First-principles data

alpha-Al$_2$O$_3$ (space group R$\bar{3}$c), C-La pair (CAl–LaAl), charge -1, atom: C with 2 O at 1.36 to 1.38 Å and 1 La at 2.93 Å, part of the defect | r2SCAN | C Bader charge q (ground state) 1.16 e
O-precovered Ru(0001) (0.25 ML, hcp sites, 2×2), C atom (bonded to 3 H and C; one of 8 alike) of intact adsorbed Hf(NEt2)4, surface coverage 0.57 nm⁻² | r2SCAN on r2SCAN+rVV10 geometries | ground-state q$_{Bader}$(C) -0.03 e | range of initial-state C 1s core-level shifts among like atoms (max − min) 0.26 eV
low-cristobalite SiO$_2$ (101) facet carrying trimethylsilyloxy groups at 2.4/nm² and OH at 2.4/nm², C atom (in a molecule with no bond to the surface; bonded to 3 H and C; 0.5 Å below the adsorbate-free surface's top heavy atom) of intact adsorbed Hf(MeCp)2Me(OMe), surface coverage 0.61 nm⁻² | r2SCAN on r2SCAN+rVV10 geometries (remark: one of several forms of this termination) | ground-state q$_{Bader}$(C) 0.03 e | final-state Bader charge of C, including the core-hole charge -1.12 e | Bader electron gain ΔN of the adsorbate in response to core ionization (overestimates the transferred charge) 0.04